Computed values

| crystal | space group | case | experiment | functional | remark | result |
|---|---|---|---|---|---|---|
| Sr2Mg3O5 | Immm | uniaxial [001] strain of +1.6% | - | rigid-ion Morse (force field) | without LO-TO splitting | top optical phonon 618 cm-1 |
| Cs4SnPb3Sb4 | P3m1 | - | - | r2SCAN meta-GGA | - | mean electron mass 0.20 m_e |
| Cd2Mg3ZnS2Se4 | P1 | - | - | DFT (PBEsol) | - | mean electron mass 0.16 m_e |
| SrAl2Te4 | P4/nbm | (110) plane strained biaxially by -2% | - | r2SCAN meta-GGA | - | strain normal to the (110) plane 1.251 % |
| MgSnO3 | Cmcm | - | - | HSE06 hybrid DFT | - | lowest optical phonon at the zone centre (negative if imaginary) -94.42 cm⁻¹ |
| Mg3AsClI2 | Pm | - | - | DFT-LDA | doubtful | hole mass (harmonic mean over directions) 0.485 m_e |
| Zn6Te5S | Cm | (001) plane strained biaxially by +2% | - | rVV10 | - | lowest optical phonon at the zone centre (negative if imaginary) 28.74 cm⁻¹ |
| ScAuGaAl4 | P4/mmm | - | - | HSEsol+SOC | - | volume 17.4 Å³/atom |
| TiSTe | P-3m1 | (0001) plane strained biaxially by -4.5% | - | r2SCAN+rVV10 | - | lattice constant a 3.400 Å; lattice constant c 12.85 Å; density 5.359 g/cm³; mean distance to the nearest neighbour 2.571 Å; shortest distance from S to its first shell of neighbours 2.422 Å; longest distance from S to its first shell of neighbours 2.422 Å |
| rock-salt BP | - | - | BP (zinc blende, F-43m): band gap 2.0 eV | HISS | - | theoretical band gap 0.00 eV |
| ZrCuGaAl | Pmmm | - | - | DFT-LDA | - | energy of formation -0.47 eV/atom |
| CaYIr4 | F-43m | - | - | DFT-LDA | doubtful: it includes the strain energy of another functional's geometry | energy of formation -0.63 eV/atom |
| IrAl5 | Pmmm | - | - | HSE06 hybrid DFT | doubtful: it includes the strain energy of another functional's geometry | energy of formation -0.38 eV/atom |
| NiCu4Al5 | P4/mmm | - | - | MS-PBEl | - | density of states within about 0.2 eV of the Fermi level 0.223 states/eV per atom |
| Li2NaInCl6 | R3 | -1.6% biaxial strain in the (10-10) plane | - | evGW@r2SCAN | - | theoretical smallest direct gap 7.342 eV |
| B7NP6 | R3 | in the unit cell of B7NAs6 | - | DFT (PBEsol) | - | static permittivity 9.9 |